{"formula": "Cu3SbS4", "sg": "Pmn21", "xc": "SOGGA", "density of states within about 0.4 eV of the Fermi level [states/eV per atom]": 0.263}
{"formula": "WGe2", "sg": "I4/mmm", "case": "Ta substituting for W, 1 in 9", "xc": "WC", "density of states within about 0.4 eV of the Fermi level [states/eV per atom]": 0.291}